First-principles data

We ran WC on CSi₅N₈ (space group F-43m) and found that its CBM effective mass is 0.46 m0.

We ran revTPSS on HFeO₂ (space group P-1) (remark: doubtful) and found that its CBM effective mass is 6.27 m0.

We ran optB88-vdW on SnO (space group Cmce) and found that its CBM effective mass is 0.31 m0.

When a 2D sheet of Sn₂GeMgO₄ (+0.8% uniaxial strain along the shortest lattice vector) is calculated with r²SCAN+rVV10, the CBM effective mass is 1.49 m0.

When GeSi2N4 (space group Pm) is calculated with r²SCAN, the CBM effective mass is 0.40 m0.

When Na₂BiSbO₆ (space group R3) (biaxial ε∥ = +1%, (0001) plane) is calculated with PBE+D3(BJ), the CBM effective mass is 0.41 m0.

We ran GGA-PBE on W₃MoS₄Se₄ (space group Pm) (-1.5% [010] uniaxial strain) (remark: doubtful) and found that its CBM effective mass is 0.60 m0.

We ran SCAN on MgZn₄O₅ (space group I-4m2) (pressure: 2.5 GPa) and found that its CBM effective mass is 0.23 m0.

When LiAlO2 (space group P41212) is calculated with LDA, the CBM effective mass is 0.48 m0.

We ran r²SCAN+rVV10 on Rb₂NaAgTi₂O₆ (space group C2) (sheared by +6.75% between the [001] and [010] axes) and found that its CBM effective mass is 1.01 m0.

When In₃AlO₆ (space group R3) is calculated with mBJ, the CBM effective mass is 0.30 m0.

When Hf5SiN8 (space group R-3m) (at 10 GPa) is calculated with LDA, the CBM effective mass is 0.30 m0.

When YScGa2N4 (space group Cm) (on the lattice of YScAl2N4) is calculated with GGA-PBE, the CBM effective mass is 0.40 m0.

We ran SCAN on SnSi₇C₈ (space group Pm) (biaxial ε∥ = +1.5%, (001) plane) (remark: doubtful) and found that its CBM effective mass is 0.36 m0.

When Cd₄MgSe₂Te₃ (space group Imm2) is calculated with GGA-PBEsol, the CBM effective mass is 0.08 m0.

When Ga₈P₇Sb (space group Cm) (+4.5% [010] uniaxial strain) is calculated with GLLB-SC, the CBM effective mass is 0.18 m0.